First-principles data

Hf3SnO8 in Cmmm
functional: DFT-PBEsol
remark: doubtful
hole mass (harmonic mean over directions): 0.822 m_e

Sc2GaAlS6 in Cm
functional: optB88-vdW
hole mass (harmonic mean over directions): 1.629 m_e